Crystal	Case	Method	Remark	Total Bader charge summed over the adsorbate atoms, net of nuclear charge [e]	Adsorbate-induced shift of the vacuum level [eV]
CF2 adsorbed on fluorinated bixbyite Y2O3(111), with 3.1 bridging F per nm²	coverage 0.52 per nm², intact	r2SCAN+rVV10	at best metastable, as a reacted form is lower in r2SCAN+rVV10	-0.24	0.32
substrate-free MoS2 monolayer with sulfur vacancies on 1/16 of its top-face S sites and adsorbed HCOOH	coverage 0.72 per nm², intact	r2SCAN+rVV10	-	-0.03	-0.18